Q: What does PBEsol give for a two-dimensional structure of HfS2 (in-plane ε_xx = ε_yy = +2.25%)?
A: The avg. NN distance r_NN is 2.550 Å, the thickness t measured between outermost atomic centres is 2.824 Å, the shortest Hf–X distance (X in the first shell) is 2.550 Å and the maximum distance from Hf to its first-shell neighbors is 2.550 Å.

Q: What does PBEsol give for a two-dimensional structure of NiNbSe4?
A: The avg. NN distance r_NN is 2.487 Å, the thickness t measured between outermost atomic centres is 3.361 Å, the lattice constant a is 3.465 Å, the unit-cell parameter b is 5.448 Å and the mean distance d_avg of the 6 nearest atoms from the Ni site is 2.478 Å.